How well do first-principles methods describe orthorhombic La2CuO4?

Shear modulus. Calculations give 67 GPa with r²SCAN+rVV10, 65 GPa with r²SCAN+U, 64.8 GPa with r2SCAN and 69 GPa with r²SCAN+U+rVV10. Measurements give 62.92 GPa (ceramic, corrected to zero porosity) and 63 GPa (ceramic, corrected to zero porosity).